amorphous phase of InGaZnO4 (3 K/ps quench), O atom (bonded to 2 In, 1 Ga and 1 Zn; 3.14 Å from the defect) at an O vacancy holding one H (charge +1; as H on metal; the missing O was bonded to 3 In; nearest metals In at 1.9 Å, In at 2.2 Å, In at 2.3 Å, Ga at 2.9 Å and Ga at 3.5 Å) by HSE06 on r2SCAN geometries (remark: such values missed their lab check; a learned potential made the glass) => NQCC C_Q for ¹⁷O 1.74 MHz
vitreous TiO2, reaction Ti-O + NH3 → Ti-NH2 + H-O of one molecule with one Ti-O bond, local geometry of one bond selected for a low transition state: length 1.92 Å, Ti–O–Ti angles involving it 105° and 114°, 5 O nearest neighbours at the attacked Ti, 3 Ti at the leaving O by r2SCAN on r2SCAN+rVV10 geometries (remark: the same calculation in r2SCAN+rVV10 missed its lab check on reaction energies; a learned potential made the glass; other bonds change too; the search is unsure in glasses with a metal; the attacked bond doesn't fully break) => ΔE_rxn (vs. free molecule + empty glass, negative = favourable) 0.40 eV
clean TiN(100), surface Ti atom (bonded to 5 N, and to N of the adsorbate; level with the adsorbate-free surface's top heavy atom; one of 3 alike) beside intact adsorbed ZrCp(NMe2)3, surface concentration Γ = 0.86 nm⁻² by RPBE ΔSCF on r2SCAN+rVV10 geometries (remark: its lab check passed, but had no case like this; its calibration, in a metal, may not carry over) => Ti 2p3/2 binding energy (referenced to the Fermi level, calibrated to one measured line) 454.91 eV
reaction Ru(cod)(CO)3(g) + 2 HCHO(g) → Ru(s) + 4 C2H2(g) + 5 CO(g) + 4 H2(g), cod: 1,5-cyclooctadiene by ωB97M(2) with measured sublimation enthalpies (remark: the same calculation in ωB97M-V missed its lab check) => reaction enthalpy ΔH at T = 298 K 10.69 eV
hydroxylated m-ZrO2(-111) slab carrying 4.5 bridging OH per nm², MoCl5 adsorbed, 1.33 nm² supercell by optB88-vdW//r2SCAN+rVV10 (remark: not checked against measurements; includes a rearrangement of the surface) => adsorption energy for molecular (undissociated) adsorption, negative if favourable -3.00 eV
sapphire (aluminum oxide), Sb at the Al position, overall spin moment 1 μB when the defect charge is +1, 0 μB when it is 0 by HISS + one-dimensional multiphonon theory with HSE06 coupling (remark: one charge is never the lowest (negative U); other routes probably dominate; such values missed their lab check badly, and real capture can be far faster) => direct multiphonon electron capture cross-section at 300 K, charge state +1 4.7e-23 cm²
atomic H adsorbed on bare θ-TaN(0001), ending in Ta, at an adsorbate coverage of 1.12 per square nanometre by r2SCAN+rVV10 (remark: this method missed its lab check; the surface is metastable, as it has a lower form) => adsorption energy, defined as E(adsorbate/surface) − E(surface) − E(free adsorbate) -3.80 eV, E_ads (vs. ½ H2) -1.47 eV
the aqueous cleavage of the Zr-O bond of Zr(OH)3-OZr(OH)3 (a cluster model of ZrO2) by H3PO4, 3 further explicit waters, etchant at 1 mol/L, a path on which the metal first binds the new group by ωB97M-V/SMD//B3LYP-D4 (remark: this method missed its lab check; no saddle was found, so a constrained structure stands in for it; includes the metal's uptake of water; the metal may hold too few waters; forms with a further bridge, which can be much lower, were left out) => free energy of the Zr–O bond-breaking transition state TS4 relative to the isolated reactants at 25 °C -68.4 kJ/mol
gas-phase reaction In(hmds)3 → In(hmds)2 + hmds, hmds: bis(trimethylsilyl)amido by a collision-limit estimate on PBE0-D3(BJ) (remark: not checked against measurements) => log10 of an upper bound on the high-pressure rate constant in s⁻¹ at 200 °C -13.5, log10 of an upper bound on the high-pressure rate constant in s⁻¹ at 300 °C -7.0, log10 of an upper bound on the high-pressure rate constant in s⁻¹ at 400 °C -2.5
the gas-phase abstraction NbF5 + CH3 → NbF4 + CH3F by r2SCAN-D4//ωB97X-D3(BJ) (remark: the same calculation in ωB97M-V missed its lab check on activation energies; the saddle lies below the separated products) => Δ‡H at 298 K (doublet PES, referenced to separated reactants) 81.4 kJ/mol
Sn-substituted anatase TiO2 (1 Sn on Ti sites per 8 formula units), (101) film at -2% biaxial strain, space group Cm, the ideal anatase cell's axes by LDA (remark: the same calculation in r2SCAN+rVV10 missed its lab check; r2SCAN+rVV10 missed a lab check of how strain shifts anatase's soft mode) => soft TO mode frequency for E ∥ a 144 cm^-1, wavenumber of the soft transverse optical phonon polarised along b 273 cm^-1, c-axis soft-mode frequency 315 cm^-1, Δε_soft/ε_ion along a 0.13, soft-mode fraction of the ionic dielectric constant along b 0.50, c-axis soft-mode contribution normalized to the c-axis ionic dielectric constant 0.26
molybdenum disilicide (I4/mmm), self-supporting film (orientation (110), thickness 1.81 nm), 8 atomic layers thick, top surface covered by an ordered hydrogen overlayer at 5.6 atoms nm⁻² by RPBE on rescaled r2SCAN geometries => DOS at EF per conductor atom 0.219 states/(eV atom)
clean NiAl(110), reaction Hf(NMe2)4 → Hf(NMe2)3* + NMe2* (Hf(NMe2)4 = tetrakis(dimethylamido)hafnium), surface cell area 0.92 nm², p = 10 Pa by transition-state theory on rev-vdW-DF2//r2SCAN+rVV10 (remark: this method missed its lab check on sticking probabilities; crowded by its periodic images; the saddle may be that of another motion) => base-10 logarithm of the unimolecular rate constant from the adsorbed state in s⁻¹ at 250 °C 6.1
Si(110), H-capped at every top Si atom, with Br in place of 7.2 H per nm², 1.25 nm² surface cell by r2SCAN+rVV10 (remark: a rebuilt layer, which a real surface needn't reach) => Bader charge state (average net charge) of newly added Br attached to 1 Si -0.67 e, mean Br-Si bond length for added bromine bonded to 1 Si 2.227 Å
gas-phase electron-impact dissociative ionization SiH3Cl + e⁻ → H⁺ + SiH2Cl + 2e⁻ by CCSD(T)//ωB97X-D3(BJ) (remark: not checked against measurements) => reaction threshold energy from thermochemistry at 0 K 17.51 eV
molybdenum (Im-3m), Sn impurity on the (110) surface, surface: vicinal (5 4 -1), unreconstructed, step direction: [1-11], terrace width: 11.5 Å, coverage: 1 Sn per 8.1 Å of step, site: step-attached adatom by PBEsol => vertical distance above the unrelaxed step edge 0.04 Å, in-plane offset Δx from the unrelaxed step edge in the step-down direction 2.55 Å, closest Sn-Mo contact 2.80 Å
single H2 molecule in an interstitial position in amorphous 1:2 In-Zn oxide by DD-PBE0 (remark: a learned potential made the glass; not checked against measurements) => standard deviation across sites next to voids of the minimum single-hop activation energy for H2 → M–H + OH (q = 0) 0.09 eV, scatter (one standard deviation) among sites beside voids of the barrier for the easiest single jump of H2 to another position in charge state 0 0.25 eV
solid Zr2(C6H18N4Si)2(NMe2)4 (C6H18N4Si has SMILES CN(C)[Si]([N-2])(N(C)C)N(C)C), molecular solid crystallizing in C2/c, primitive cell containing 2 formula units by r2SCAN-D4//rev-vdW-DF2 (remark: the same calculation in rev-vdW-DF2 missed its lab check on differences between like compounds; melting and decomposition are ignored; this method overstates metal-organics' vapor pressures, on average over tenfold) => log10(p_vap/Pa) at 25 °C -6.5, log10(p_vap/Pa) at 175 °C 2.3, log10(p_vap/Pa) at 225 °C 4.0, log10(p_vap/Pa) at 275 °C 5.5, sublimation temperature T_sub at a vapour pressure of 1 mmHg 443 K
formation of 2 CH2* from C2H4* on the Si termination of TiSi(210) (cell axes ordered b < c < a) by optB88-vdW//rev-vdW-DF2 (remark: the same calculation in rev-vdW-DF2 missed its lab check) => activation barrier relative to the adsorbed reactant 1.14 eV, saddle-point energy with respect to the gaseous reactant 0.42 eV
gas-phase formation of Rh(SiH3)(PF3)2 and HCl from RhCl(PF3)2 and SiH4 by silylation by ωB97X-D3(BJ) => molar activation entropy from infinitely separated reactants along the singlet reaction path at 1 bar and 298 K -143.1 J/(mol K), ΔE_ZPE (singlet TS minus separated reactants) -3.2 kJ/mol
alpha-quartz silicon dioxide, Hf–vacancy complex (Hf_{Si}–V_{O}), overall spin moment 1 μB when the defect charge is +1, 0 μB when it is 0 by HISS (remark: one charge is never the lowest (negative U); such values missed their lab check) => emission FWHM at 0 K for electron capture in charge state +1 0.71 eV, PL FWHM (0 K, hole capture, initial charge 0) 0.68 eV
organosilicate glass (SiCOH) with 25% of the bridging O atoms replaced by CH2 (Si32C16O48H32 supercell), reaction Si-O + HCl → Si-Cl + H-O of one molecule with one Si-O bond, one representative site, d(Si–O) = 1.62 Å, ∠Si–O–Si = 144°, attacked Si bound to 4 O, leaving O to 2 Si by rev-vdW-DF2 on r2SCAN+rVV10 geometries (remark: the same calculation in r2SCAN+rVV10 missed its lab check on reaction energies; the glass is a bond-switching model; the attacked bond doesn't fully break) => ΔE_rxn (vs. free molecule + empty glass, negative = favourable) 0.81 eV
gas-phase dissociative ionization e⁻ + SnCl2(NMe2)2 → SnCl2(NMe2)⁺ + NMe2 + 2 e⁻ by PBE0-D3(BJ)//ωB97X-D3(BJ) (remark: not checked against measurements) => reaction threshold energy from thermochemistry at 0 K 9.97 eV
hydrogenated amorphous silicon carbide (SiC:H) with 42% H (modelled as Si40C44H60), reaction Si-Si + H2O → Si-OH + H-Si of one molecule with one Si-Si bond, at one 2.4 Å bond picked as typical, with the attacked Si bonded to 1 H, 1 C and 2 Si, and the leaving Si to 3 C and 1 Si at angles of 89°, 111° and 119° to the bond by transition-state theory on r2SCAN+rVV10 (remark: not checked against measurements; the glass is a bond-switching model; no tunnelling or back reaction) => pre-exponential factor including the ZPE term at 900 °C (log10 of the value in s⁻¹) 11.7